Computed values

Formula, Symmetry, Case, Functional, Remark, Result
HfSbSc, P4/nmm, "Mg-on-Sc substitution, 1/8 substitution", r²SCAN+SOC, -, density of states within about 0.4 eV of the Fermi level 0.681 states/eV per atom
FeSi-type AlPd, -, "Na-on-Pd substitution, 1/16 substitution", HSE06, -, density of states within about 0.4 eV of the Fermi level 0.206 states/eV per atom
HfO8RuTi2, Pmmm, "Cr-on-Ti substitution (site 2 of 2), 1/6 substitution", HSE06, not the ground state, density of states within about 0.4 eV of the Fermi level 0.010 states/eV per atom; net spin moment of the cell 10 μB; largest spin moment on one atom 2.628 μB
C2HfTi3, P-3m1, "neutral vacant Hf site, 36 atoms/cell", PBEsol, -, density of states within about 0.4 eV of the Fermi level 0.832 states/eV per atom
Ag6AuPd, P-6m2, "neutral native Ag interstitial, 24 atoms/cell", HSE06, -, density of states within about 0.4 eV of the Fermi level 0.228 states/eV per atom
AuNiRhZn3Zr3, P3, "neutral Au antisite on the Zr site, 27 atoms/cell", r2SCAN, -, density of states within about 0.4 eV of the Fermi level 0.591 states/eV per atom
Al5SnSr5, P-6m2, "neutral B in an interstitial position, 44 atoms/cell", HSE06, -, density of states within about 0.4 eV of the Fermi level 0.275 states/eV per atom
NbMnRuIr, F-43m, "neutral Nb-on-Ru antisite, 32-atom cell", HSE06, -, density of states within about 0.4 eV of the Fermi level 0.171 states/eV per atom; spin polarisation near the Fermi level 35.05 %; net spin moment of the cell 36.26 μB; largest spin moment on one atom 4.279 μB
Mg3Pd2RhY3, P31m, "neutral vacant Pd site, 27 atoms/cell", r2SCAN, -, density of states within about 0.4 eV of the Fermi level 0.703 states/eV per atom
MoRu12V3, Imm2, -, PBEsol, "doubtful: the cells may differ in a second way, such as a distortion that only some of them made, so their differences needn't come from the stated change", density of states within about 0.4 eV of the Fermi level 1.113 states/eV per atom; energy of mixing from VRu3 and MoRu3 in the P63/mmc structure 5.279 meV/atom
BaMgPdSr, R3m, "neutral H in an interstitial position, 28 atoms/cell", vdW-DF3-opt1, -, density of states within about 0.4 eV of the Fermi level 0.722 states/eV per atom
L12 NbRu3, -, "Al-on-Ru substitution, 1/24 substitution", optB88-vdW, -, density of states within about 0.4 eV of the Fermi level 1.053 states/eV per atom
Cr2Pd9Zn, P4/mmm, "Mo-on-Cr substitution, 1/8 substitution", PBEsol, not the ground state, density of states within about 0.4 eV of the Fermi level 1.085 states/eV per atom; spin polarisation near the Fermi level 38.24 %; largest spin moment on one atom 2.827 μB
Y2ZrPd9, P4/mmm, "neutral Pd vacancy (site 2 of 4), 24-atom cell", HSE12s, -, density of states within about 0.4 eV of the Fermi level 0.207 states/eV per atom
Ba4RhO6, I4/mmm, "neutral O vacancy (next to 1 Rh), 33-atom cell", r2SCAN, -, density of states within about 0.4 eV of the Fermi level 0.242 states/eV per atom
Co5Ni3Pd4, Cm, "neutral vacant Co site (next to 6 Co, 5 Ni and 1 Pd), 36 atoms/cell", PBEsol, -, density of states within about 0.4 eV of the Fermi level 1.164 states/eV per atom; spin polarisation near the Fermi level -68.06 %; net spin moment of the cell 35.72 μB; largest spin moment on one atom 1.970 μB
AlAs4Ga2In, C2/m, "neutral In antisite on the Ga site, 32 atoms/cell", PBEsol, -, density of states within about 0.4 eV of the Fermi level 0.377 states/eV per atom
La3Ni8Y, Cm, "neutral vacant La site (next to 1 La, 12 Ni and 3 Y), 36 atoms/cell", HSE06, -, density of states within about 0.4 eV of the Fermi level 0.439 states/eV per atom
Mo3Nb, Immm, -, LDA, -, density of states within about 0.4 eV of the Fermi level 0.537 states/eV per atom
NbPd2Pt5, I4/mmm, -, r²SCAN-L, -, density of states within about 0.4 eV of the Fermi level 0.884 states/eV per atom
MgPSr3, Pm-3m, "neutral vacant Sr site, 40 atoms/cell", optB88-vdW, -, density of states within about 0.4 eV of the Fermi level 0.803 states/eV per atom
Ag2Cu7, C2/m, -, PBEsol, -, density of states within about 0.4 eV of the Fermi level 0.296 states/eV per atom
As6Mg4Rh7, Im-3m, "neutral vacant Rh site (4-fold site), 34 atoms/cell", PBEsol, -, density of states within about 0.4 eV of the Fermi level 0.358 states/eV per atom
La2MgY, P4mm, "neutral La antisite on the Mg site, 32 atoms/cell", r²SCAN-L, -, density of states within about 0.4 eV of the Fermi level 1.375 states/eV per atom